| Formula | Functional | Interface energy [J/m²] |
|---|---|---|
| Si(001)–GdSi<sub>2</sub> interface, with interfacial Zn | DFT (r2SCAN) | 0.70 |